Simulation summary

Compound	Symmetry	Theory	Remark	Result
BaPb(CO3)2	C2/c	DFT (r2SCAN)	-	avg. Bader charge (Ba) 1.69 e; avg. Bader charge (Pb) 1.55 e; avg. Bader charge (C) 2.32 e; avg. Bader charge (O) -1.32 e
Ca2Au2ZnIn3 intermetallic	No. 8	DFT (r2SCAN)	-	lightness (L*) 80; CIELAB red-green coordinate a* 0.00; b* -4; C* (CIELAB color) 4
europium nickel silicide (EuNi9Si2)	No. 141	DFT (r2SCAN)	-	average Bader volume per Eu atom 16.6 Å^3; average Bader volume per Ni atom 11.9 Å^3; average Bader volume per Si atom 10.9 Å^3
sodium lithium lanthanum chloride (Na2LiLaCl6)	No. 146	r2SCAN+rVV10 shifted to the HSE06 gap	-	optical absorption edge at 1 μm⁻¹ (direct transitions only) 6.72 eV; calculated absorption edge offset above Eg 0.14 eV; optical absorption edge at 10 μm⁻¹ (direct transitions only) 6.81 eV; direct optical absorption coefficient α at λ = 589 nm 0.00 per μm; ideal solar conversion efficiency of a 0.5 micron thick PV cell without phonon-assisted absorption 0.0 %
barium scandium palladium antimonide (Ba2ScPd4Sb3)	No. 115	DFT (r2SCAN)	-	average Bader volume per Ba atom 26.1 Å^3; average Bader volume per Sc atom 13.6 Å^3; average Bader volume per Pd atom 23.8 Å^3; average Bader volume per Sb atom 27.0 Å^3
ScPd5Al2	I4/mmm	DFT (r2SCAN)	-	elastic tensor component C11 237 GPa; elastic tensor component C12 124 GPa; elastic tensor component C13 128 GPa; elastic tensor component C33 228 GPa; elastic tensor component C44 92.8 GPa; elastic tensor component C66 83.4 GPa
strontium calcium tin nitride (SrCa6Sn3N2)	No. 65	DFT (r2SCAN)	metallic, and in good metals electrons carry most of the heat	bulk modulus divided by modulus of rigidity 1.25; speed of sound (longitudinal) 5.08 km/s; transverse speed of sound 3.16 km/s; average acoustic velocity 3.49 km/s; characteristic Debye temperature Θ 356 K; amorphous limit of the lattice thermal conductivity 0.75 W/mK
Ba2Pt4Zn5	Fmmm	DFT (r2SCAN)	-	DOS(EF) 0.26 per eV per atom
SrNiIrSn2 intermetallic	No. 119	DFT (r2SCAN)	-	number of electrons in occupied 5p states per Sn atom 3.1; tin 5p band centre (filled states only, Fermi level at zero) -3.17 eV
Ti2Mn2RhIrGe2	P-4m2	DFT (r2SCAN)	-	bulk modulus 231 GPa
Ba3Sr4Ag4 intermetallic	No. 71	DFT (r2SCAN)	-	number of electrons in occupied 5p states per Ba atom 6.0; barium 5p band centre (filled states only, Fermi level at zero) -14.58 eV; number of electrons in occupied 4d states per Ag atom 9.9; silver 4d band centre (filled states only, Fermi level at zero) -4.89 eV
Co1 Ge13 P1 Si17	No. 6	DFT (r2SCAN)	-	formation energy 0.02 eV/atom